DFT results

Formula; Symmetry; Functional; E_surf [J m⁻²]
Mg9W12(OH)2S24Br16(10-1); C2, no. 5; r²SCAN; 0.50
Pd5Pb3(011); P2/c, no. 13; r²SCAN; 0.82
CdIn2O2Br4(100); P21/c, no. 14; r²SCAN+rVV10; 0.09
LiTaN2(10-17); R-3m, no. 166; r²SCAN; 1.06